At the EAM (force field) level, Co2PdPtNi8 [C2/m, No. 12] shows a K_0 of 188 GPa.

According to BLYP, CrRh [Pmma] has a density of states within about 0.2 eV of the Fermi energy of 1.169 states/eV per atom and a Fermi velocity averaged over the Fermi surface of 3.159 10⁵ m/s.